Formula & Symmetry & Functional & Remark & Energy relative to the composition-weighted average of La2AgAs2O and La2AgAs2S in their C2/m forms [meV per atom] \\
\hline
monoclinic La4Ag2As4SO & Cm & DFT-HSE06 & doubtful: the cell and its end members may not have kept one structure & 41.36 \\